DFT results

Calculations on C8H7CoN3OS2 in No. 2 with r²SCAN+rVV10 yield a magnetization M of 0.00 μB/atom.
With r2SCAN, we obtain for Rh2FeMg in No. 123 a magnetization M of 1.10 μB/atom.
With r2SCAN, we obtain for TcFr2F6 in No. 164 a magnetization M of 0.00 μB/atom.
Calculations on CoRh9Ir2 in P4/mmm with r2SCAN yield a magnetization M of 0.00 μB/atom.
With r2SCAN, we obtain for Ra3Am2MoO9 in P-3m1 a magnetization M of 0.80 μB/atom.
Calculations on TiMnRbCl6 in No. 15 with r²SCAN+U+rVV10 yield a magnetization M of 0.67 μB/atom.
With r²SCAN+U, we obtain for Ba2CePuO6 in P21/c a magnetization M of 0.40 μB/atom.
With r2SCAN, we obtain for BiMn2Sc6 in No. 71 a magnetization M of 0.00 μB/atom.
With r²SCAN+U+rVV10, we obtain for Rb2NaMnBr6 in Fm-3m a magnetization M of 0.40 μB/atom.
Calculations on PtFe2Cr in No. 139 with r2SCAN yield a magnetization M of 0.62 μB/atom.
With r²SCAN+U, we obtain for V6MgO15 in No. 1 a magnetization M of 0.04 μB/atom.
Calculations on V2SrAs2 in No. 139 with r2SCAN yield a magnetization M of 0.00 μB/atom.
With r²SCAN+U+rVV10, we obtain for Fe2TlNaBr8 in No. 12 a magnetization M of 0.00 μB/atom.
Calculations on UK2Cl4F2 in No. 2 with r²SCAN+U yield a magnetization M of 0.22 μB/atom.
Calculations on Ti4NiS8 in No. 166 with r2SCAN yield a magnetization M of 0.02 μB/atom.
Calculations on Am2KF8 in No. 12 with r2SCAN yield a magnetization M of 1.00 μB/atom.
Calculations on PuAg2KCl6 in No. 148 with r²SCAN+rVV10 yield a magnetization M of 0.50 μB/atom.
Calculations on Al2Ni9Mn in No. 123 with r2SCAN yield a magnetization M of 0.60 μB/atom.
Calculations on C7H4FeN3O2S2 in P-1 with r²SCAN+rVV10 yield a magnetization M of 0.00 μB/atom.
Calculations on Ni5MnO10B2 in No. 26 with r²SCAN+U yield a magnetization M of 0.28 μB/atom.
Calculations on Bi6Zn3Fe4O24 in P-1 with r²SCAN+U yield a magnetization M of 0.00 μB/atom.
With r2SCAN, we obtain for NiCuAu2 in Cmmm a magnetization M of 0.00 μB/atom.
Calculations on NpFe2Na2O6 in No. 8 with r²SCAN+U yield a magnetization M of 0.00 μB/atom.
Calculations on Co2Mg5Y4 in No. 10 with r2SCAN yield a magnetization M of 0.00 μB/atom.